DFT results

HSE06+D3 run on Zr2TiS3Se3 (space group R3), +0.5% uniaxial strain along [11-20] finished: theoretical minimum vertical band gap = 1.500 eV, strain energy E_s = 0.174 meV atom⁻¹, uniaxial stress σ (positive in tension) = 0.599 GPa
HSE12 run on PuI3, sheet finished: highest spin magnetic moment among all atomic sites = 5.017 μB
r2SCAN run on Pb7STe6 (space group C2/m), +1% (001) biaxial strain, out-of-plane dimension fixed (remark: doubtful) finished: hole effective mass (harmonic mean over directions) = 0.150 m0
PBEsol run on cesium sodium ytterbium chloride (Cs2NaYbCl6) (space group Fm-3m), +2.4% (001) biaxial strain, out-of-plane dimension fixed (remark: 4f levels left out) finished: strain energy E_s = 4.495 meV atom⁻¹, average in-plane normal stress (+ tensile, − compressive) = 1.068 GPa
r2SCAN run on IrNi3SiGe (space group P-6m2) finished: DOS within ~0.2 eV of E_F = 0.574 states/eV per atom
HSE03 run on 9R-BaSiO3, -1.5% (0001) biaxial strain finished: theoretical minimum vertical band gap = 5.774 eV
v2-sregTM run on CrFe5Cu2 intermetallic (space group I4/mmm) (remark: doubtful) finished: magnetic moment per atom = 0.8 μ_B/atom
HSE06 run on Cu2CdGeSe2Te2 (space group Fmm2) finished: theoretical minimum vertical band gap = 0.591 eV